Task: estimate the LAK + defect scattering theory result for Cu on Ni's site in NiSi (space group Pnma) (remark: not checked against measurements).
Answer: isotropic average of the dilute-limit defect resistivity per at.% 2.13 μΩ cm per at.%

Task: estimate the optB88-vdW on rev-vdW-DF2 geometries result for an ordered monolayer of the carboxylic acid C12H24O3 (R-COOH → RCOO* + ½ H2, R = 11-hydroxyundecyl) on bare Ru(0001) (4.54 molecules per nm², 2 per cell) (remark: not checked against measurements).
Answer: average reaction energy per adsorbate (uncoated surface and gas as reference, negative = favourable) -2.73 eV

Q: What does r2SCAN on r2SCAN+rVV10 geometries give for a C atom (bonded to 2 H, C and In; one of 3 alike) of intact adsorbed InEt3 on non-crystalline InGaZnO4 carrying 6.9 OH per nm² of surface (coverage 0.86 × 10¹⁴ cm⁻²) (remark: one small patch, and a learned potential made the glass; the surface is metastable, as it has a lower form)?
A: The Bader charge on C in the ground state is -0.27 e, the QTAIM charge of C in the presence of the core hole, including the hole's charge is -1.13 e, the change in adsorbate Bader electron population from the ground state to the core-hole state (overestimates electron transfer) is 0.07 and the spread of the C 1s initial-state shifts across like atoms (highest minus lowest) is 0.25 eV.

Task: estimate the r2SCAN + T-matrix result for K on C's site in C (space group Fd-3m) (charge +1, 2 unpaired electrons) (remark: not checked against measurements; leaves out scattering by the defect's spin or reorientation).
Answer: resonant frequency of phonon–defect scattering 7.4 THz

Q: What does GGA-PBEsol give for the bcc W Σ19[1-10](331) STGB (remark: the same calculation in r2SCAN missed its lab check)?
A: The specific grain boundary energy is 2.680 J/m2.

Q: What does ωB97M-V//ωB97X-D3(BJ) give for the reaction SiHBr3⁺(g) → SiBr3⁺(g) + H(g) (remark: not checked against measurements)?
A: The D(0 K) is 0.98 eV.

Q: What does transition-state theory on r2SCAN+rVV10 give for pentakis(dimethylamido)tantalum adsorbed on a full inhibitor layer of (dimethylamino)trimethylsilane (bound by SiMe3(NMe2) + H* → SiC3H9* + C2H7N; 2.8 per nm²) on non-crystalline SiO2 with 4.1 surface OH groups per square nanometer (1.45 nm² periodic slab, gas held at 10 Pa) (remark: not checked against measurements; one patch of a glass that a learned potential made; the slab has a lower form; with estimated vibrations)?
A: The log10(equilibrium coverage) of the molecularly adsorbed species at 250 °C, as a fraction of sites and with reactions neglected is -10.3.

Task: estimate the rev-vdW-DF2 result for Ge substitutional at the Se site of freestanding single-layer 2H-WSe2 (remark: such values missed their lab check).
Answer: E(+1/0) - E_VBM -0.14 eV, E_CBM - E(+1/0) 1.73 eV, ε(+1/0) vs. vacuum -5.45 eV, E(0/−1) - E_VBM 0.76 eV, E_CBM - E(0/−1) 0.84 eV and ε(0/-1) vs. vacuum -4.55 eV

Q: What does PBEsol ΔSCF on r2SCAN+rVV10 geometries give for a C atom (bonded to H and 2 C) of intact adsorbed aniline on bare Co(0001) (coverage 1.19 per nm²) (remark: not checked against measurements)?
A: The C 1s binding energy shift vs. gaseous aniline (reference C bonded to H and 2 C, bond lengths to non-H atoms 1.39 and 1.39 Å) after adding the work function of the surface without the adsorbate is -0.21 eV.

Q: What does HSEsol give for Re on the Ga site (Re(Ga)) in wurtzite GaN (space group #186) (energetically preferred configuration in each charge state) (remark: not checked against measurements)?
A: The E(+1/0) - E_VBM is 2.83 eV, the ∂(ε(+1/0) − E_VBM)/∂P is -1 meV/GPa and the pressure derivative of the (+1/0) level depth below the conduction-band minimum is 37 meV/GPa.

Q: What does LDA give for perovskite SrTiO3 with 3 Sr replaced by Ba in a supercell of 4 formula units (lowest arrangement found, (110) film at 0% biaxial strain, space group Pm, pseudocubic axes a ≤ b, single domain at 0 K and fixed strain) (remark: the same calculation in r2SCAN+rVV10 missed its lab check; for one orientation of the dopants; seems to include a switch that may be irreversible; the cell is polar, so this may be a frozen ferroelectric's response; omits the quantum motion that keeps real SrTiO3 non-polar)?
A: The through-thickness large-signal dielectric constant κ for a ±1 MV/cm field swing is 314, the P_ind normal to the film (E = 1 MV/cm, stiffer sense) is 6.64 μC/cm2 and the dielectric energy storage density under 1 MV/cm perpendicular to the film for the stiffer field sign is 3.01 J/cm³.

Task: estimate the B3LYP-D4/C-PCM with no outer waters result for [VOF2(OH)(H2O)2](aq) (distorted octahedral coordination, spin singlet).
Answer: highest harmonic vibrational frequency 3840 cm^-1

Task: estimate the LDA result for ZrO2 + 6.25 at.% Y (cation basis), orthorhombic Pbca, antipolar, with 1.56% of O sites empty to balance the dopant charge (lattice-matched to the polar phase's (001) plane under -2% biaxial strain, own minimum-energy orientation, cation disorder from a single Zr30Y2O63 SQS) (remark: not checked against measurements).
Answer: calculated bandgap energy (counting any defect levels) 3.40 eV

Q: What does r2SCAN-D4//PBE0-D3(BJ) give for the gas-phase reaction TiCp2Me2 + H2 → TiCpHMe2 + CpH (remark: not checked against measurements)?
A: The enthalpy of reaction at 298 K is 167.5 kJ mol⁻¹.

Task: estimate the ωB97M-V//r2SCAN+rVV10 result for SiCl2 on Si(100)-(2×1) bearing an OH–H pair on every dimer in the same-side (non-alternating) arrangement along the row (coverage 0.85 per nm², reacted: SiOHCl2 (with OH from the surface, on Si)) (remark: not checked against measurements; other products may be lower).
Answer: energy of reactive adsorption from the gas phase, negative for exothermic adsorption -2.41 eV

Q: What does rev-vdW-DF2 give for SiH4 adsorbed on bare Cu(100) (coverage 0.99 per nm², reacted: split into SiH2 (on Cu) and 2 × H (on Cu), 2 Si-H bonds opened) (remark: the same calculation in r2SCAN+rVV10 missed its lab check; other products may be lower)?
A: The energy of reactive adsorption from the gas phase, negative for exothermic adsorption is -0.46 eV.

Q: What does r²SCAN give for Cu_Ga at the As core of the 30° Shockley partial dislocation in As1 Ga1 (space group #216) (Burgers vector 1/6⟨112⟩, line along ⟨110⟩, glide plane (111), core structure: glide set, with its core atoms paired along the line, one defect per 16.0 Å of line)?
A: The shortest interatomic distance to Cu at the core in charge state -2 is 2.38 angstrom, the q_Löwdin(Cu) at the dislocation core, defect charge q = -2 is 0.73 e, the lowest-energy site to core center distance (q = -2) is 1.8 angstrom and the excess Voronoi cell volume in the defect-free core at its preferred segregation site (charge state -2) is 8.4 %.

Q: What does ωB97M-V//ωB97X-D3(BJ) give for the gas-phase dissociation MoMeCl4⁻ → MoMeCl3 + Cl⁻ (remark: not checked against measurements)?
A: The D(0 K) is 2.29 eV.

Task: estimate the ωB97M-V//ωB97X-D3(BJ) result for the gas-phase dissociation ScCl3(NHMe2)⁻ → ScCl3⁻ + HNMe2 (remark: not checked against measurements).
Answer: D(0 K) 0.52 eV

Q: What does r2SCAN+rVV10//rev-vdW-DF2 give for atomic Cl adlayer on Mo(110) (periodic surface cell of 1.12 square nanometres)?
A: The adsorbate formation energy averaged over the layer, 10.7 nm⁻², with the chemical potential set by Cl2(g) is -2.82 eV, the adsorbate formation energy averaged over the layer, 11.6 nm⁻², with the chemical potential set by Cl2(g) is -2.55 eV and the adsorbate formation energy averaged over the layer, 12.5 nm⁻², with the chemical potential set by Cl2(g) is -2.33 eV.

Q: What does ωB97X-D3(BJ) give for the reactant complex of the gas-phase ligand exchange Co(acac)2 + BH3 → CoH(acac) + BH2OC(CH3)(CHC(CH3)(O)) (quartet; acac: acetylacetonate)?
A: The distance between the B and O atoms that become bonded in the reaction is 1.60 angstrom and the B-O MBO (bond formed on reaction) is 0.46.

Q: What does r²SCAN give for the Σ13 (510)[001] symmetric tilt grain boundary in rock-salt TiN?
A: The minimum N-N distance is 2.83 angstrom, the closest N-Ti approach is 1.93 angstrom and the minimum Ti-Ti distance is 2.80 angstrom.

Task: estimate the r²SCAN result for an O atom (bonded to 1 In, 2 Ga and 1 Zn; 3.48 Å from the defect) at an O vacancy (charge 0; the missing O was bonded to 3 In; nearest metals In at 1.6 Å, In at 2.0 Å, In at 2.2 Å, Ga at 3.0 Å and Zn at 3.2 Å) in amorphous In-Ga-Zn oxide (In:Ga:Zn = 4:2:3) (remark: such values missed their lab check; a learned potential made the glass).
Answer: NQCC C_Q for ¹⁷O -1.49 MHz and quadrupolar asymmetry 0.87

Q: What does HSE give for interstitial Cl in Si2ON2 (space group Cmc21) (remark: a lower state may be missing; this method missed its lab check on levels)?
A: The E_ZPL (electron capture, initial charge 0) is 4.78 eV, the lattice relaxation energy for electron capture by the 0 charge state is 1.47 eV, the ⟨ħω⟩ (e⁻ capture, initial q = 0) is 72 meV, the lower bound on the HR factor for electron capture at charge 0 is 20.3, the classical barrier for electron capture by multiphonon emission at a center of charge 0 is 1.87 eV and the Eem (radiative e⁻ capture, initial charge 0) is 3.31 eV.